First-principles data

Crystal & Case & Method & Remark & Result \\
\hline
elementary step MoCl$_{4}$* → MoCl$_{3}$* + Cl* on NH-covered Mo(321) with 12.6 preadsorbed NH per nm² & slab cell with a surface area of 1.11 nm² & harmonic transition-state theory on r²SCAN+rVV10//rev-vdW-DF2 & the same calculation in rev-vdW-DF2 missed its lab check on clean surfaces' barriers; it may split as it lands; may be too fast, as any rise to the separated fragments isn't counted & log10 of the forward rate constant in s⁻¹ (200 °C) 0.4; log10 of the forward rate constant in s⁻¹ (300 °C) 2.5; log10 of the forward rate constant in s⁻¹ (400 °C) 4.0 \\
CH$_{3}$CH$_{2}$OH(a) → CH$_{3}$CHOH(a) + H(a) on the Ru(0001) surface with a preadsorbed chlorine density of 5.9 atoms/nm² & slab cell with a surface area of 1.02 nm² & harmonic transition-state theory on rev-vdW-DF2 & this method missed its lab check on clean surfaces' barriers & log10 of the forward rate constant in s⁻¹ (200 °C) 3.7; log10 of the forward rate constant in s⁻¹ (300 °C) 5.1; log10 of the forward rate constant in s⁻¹ (400 °C) 6.1; log10 of the backward rate constant in s⁻¹ (300 °C, per site at unit coverages) 8.0 \\